{"formula": "Al3IrTa2", "sg": "P63/mmc", "case": "(10-10)-oriented surface, 13.3 Å film", "xc": "r²SCAN", "work function φ [eV]": 4.02}
{"formula": "Zn8Ir", "case": "film, in (100) orientation,, about 8 Å thick ({110} on the underlying cubic axes), with Ag for the outermost Zn", "xc": "GGA-PBEsol", "work function φ [eV]": 4.34}
{"formula": "Al8RhIr2", "sg": "Immm", "case": "(001)-oriented surface, 17.1 Å film", "xc": "r²SCAN", "work function φ [eV]": 4.69}
{"formula": "Ir5Fe4V4", "sg": "I4/m", "case": "(100)-oriented surface, 9.4 Å film", "xc": "GGA-PBEsol", "remark": "doubtful", "work function φ [eV]": 4.49}
{"formula": "Sn2Ir2Ba", "sg": "Fddd", "case": "(010)-oriented surface, 11.5 Å film", "xc": "GGA-PBEsol", "work function φ [eV]": 3.84}
{"formula": "IrSbAs", "case": "film, in (001) orientation,, about 9 Å thick (on the ordered crystal's own axes), with P for the outermost As", "xc": "HSE", "remark": "doubtful: this k-mesh is coarse for a metal", "work function φ [eV]": 4.73}
{"formula": "Ga2Pt4Sr", "sg": "P42/mnm", "case": "(001)-oriented surface, 8.0 Å film", "xc": "r²SCAN", "work function φ [eV]": 4.16}
{"formula": "BiIrTh", "sg": "F-43m", "case": "(110)-oriented surface, 12.0 Å film", "xc": "mTASK", "work function φ [eV]": 2.96}
{"formula": "YLaMg", "case": "film, in (100) orientation,, about 8 Å thick, with Cd for the outermost Mg", "xc": "HSE", "work function φ [eV]": 3.10}
{"formula": "Ga2PdPtZr2", "sg": "P-6m2", "case": "(11-20)-oriented surface, 8.9 Å film", "xc": "r²SCAN+SOC", "work function φ [eV]": 4.57}
{"formula": "Cu3Co3Ta2", "sg": "Cm", "case": "(010)-oriented surface, 7.2 Å film", "xc": "r²SCAN", "remark": "doubtful", "work function φ [eV]": 4.53}
{"formula": "Sb3Te2", "sg": "R-3m", "case": "(10-11) surface, 10.9 Å film", "xc": "r²SCAN", "work function φ [eV]": 4.86}
{"formula": "copper(II) molybdate-III", "case": "(010)-oriented surface, 4.8 Å film", "xc": "optB88-vdW", "remark": "not the ground state; doubtful", "work function φ [eV]": 6.83}
{"formula": "PdPtTe3S", "sg": "P3m1", "case": "atomically thin sheet, 2 layers", "xc": "rev-vdW-DF2", "remark": "doubtful", "work function φ [eV]": 4.56}
{"formula": "Zn2Sc", "sg": "P6/mmm", "case": "(11-20)-oriented surface, 10.7 Å film", "xc": "r²SCAN", "work function φ [eV]": 4.27}
{"formula": "Y2SiSe", "sg": "I41/amd", "case": "(101)-oriented surface, 10.3 Å film", "xc": "MS0", "work function φ [eV]": 3.23}
{"formula": "PtBa2Si", "sg": "R3m", "case": "(11-20)-oriented surface, 4.3 Å film", "xc": "GGA-PBEsol", "work function φ [eV]": 2.54}
{"formula": "Ru6Nb2TaTi3", "sg": "P-3m1", "case": "(10-10)-oriented surface, 11.4 Å film", "xc": "GGA-PBEsol", "work function φ [eV]": 3.95}
{"formula": "Rh3Sc", "sg": "Pm-3m", "case": "(311)-oriented surface, 7.0 Å film", "xc": "DFT-LDA", "work function φ [eV]": 4.14}
{"formula": "Mo2NbTa", "sg": "P4/mmm", "case": "(110)-oriented surface, 6.8 Å film", "xc": "r²SCAN+SOC", "work function φ [eV]": 4.67}
{"formula": "TaCrC2", "sg": "P4/mmm", "case": "(110)-oriented surface, 6.5 Å film", "xc": "DFT-LDA", "remark": "doubtful", "work function φ [eV]": 4.38}
{"formula": "Zr4N3", "sg": "I4/mmm", "case": "(100)-oriented surface, 6.8 Å film", "xc": "r²SCAN", "work function φ [eV]": 2.60}
{"formula": "Y2Ni6B", "sg": "Fm-3m", "case": "(111) surface, 13.4 Å film", "xc": "r²SCAN+rVV10", "work function φ [eV]": 3.83}
{"formula": "Ni2Co3Ir", "sg": "P3m1", "case": "(11-20)-oriented surface, 6.4 Å film", "xc": "HSE", "work function φ [eV]": 4.33}